According to PBEsol on r2SCAN geometries, dissolved Mo in WSi2 (I4/mmm) (rich limits set by the pure elements or spontaneous vacancies, ignoring other compounds) (remark: the same calculation in r2SCAN missed its lab check; may not be converged with the cell's size; this route is in doubt) has an activation energy for W-vacancy-mediated diffusion at equilibrium under W-rich conditions, referenced to the most stable site of 10.13 eV and a Q (V_W mechanism, equilibrium, Si-rich, from the most stable site) of 8.79 eV.